HSE06 gives tetragonal BaPt₂Sn₂ in I4/mmm a formation energy of -0.8 eV/atom.